Calculated properties

1. gaseous InMe2(OPh), name: dimethyl(phenoxo)indium: binary-encounter-Bethe (BEB) theory on G0W0 levels//ωB97X-D3(BJ) (remark: not checked against measurements) electron-impact ionization rate coefficient (Maxwellian electrons, kT = 2 eV) 1.1e-15 m³/s, electron-impact ionization rate coefficient (Maxwellian electrons, kT = 3 eV) 7.2e-15 m³/s, electron-impact ionization rate coefficient (Maxwellian electrons, kT = 5 eV) 4.1e-14 m³/s, electron-impact ionization rate coefficient (Maxwellian electrons, kT = 10 eV) 2e-13 m³/s
2. a-GaZnO (Ga:Zn = 1:5), O atom (neighbours Ga at 1.83 Å (which has 4 O), Zn at 1.99 Å (4 O), Zn at 2.02 Å (4 O), Zn at 2.27 Å (5 O)), sample 6, generated by quenching, no defect introduced, smeared by 1 eV, energy axis anchored to the peak position measured for ZnO: r2SCAN with half a core hole (remark: such values missed their lab check; a learned potential made the glass) onset of the O K-edge absorption (where the cross-section reaches 0.25 Mb) 531.65 eV, centroid of the O K-edge absorption (over 528 to 548 eV) 538.90 eV, peak energy of the O K-edge absorption (1st of 2 peaks) 537.7 eV, peak energy of the O K-edge absorption (2nd of 2 peaks) 540.0 eV